Q: What does MACE-MPA-0 (machine-learned potential) give for CdSrNa2Cl6 (Fm-3m) (remark: without LO-TO splitting)?
A: The highest-frequency Γ mode without LO–TO splitting is 285 cm^-1.

Task: estimate the HSE06 result for Al2AuTi3 (P4/mmm) (remark: without LO-TO splitting).
Answer: highest-frequency Γ mode without LO–TO splitting 313 cm^-1

Task: estimate the HSE06 result for AgCsFr2F6 (Fm-3m) (remark: doubtful: the run may have ended in a false, metastable or unconverged electronic or spin state; without LO-TO splitting).
Answer: highest-frequency Γ mode without LO–TO splitting 364 cm^-1

Q: What does r2SCAN give for AgK2F3 (Immm) (remark: without LO-TO splitting)?
A: The highest-frequency Γ mode without LO–TO splitting is 251 cm^-1.